First-principles data

Task: estimate the MN15-L result for 10H-ZnS.
Answer: computed band gap E_g 3.04 eV
Experiment gives ZnS (β, F-43m) a band gap of 3.6 eV (0 K).

Q: What does rVV10 give for Mo₂O₂I₇Br (space group No. 1)?
A: The formation enthalpy is -0.98 eV atom⁻¹.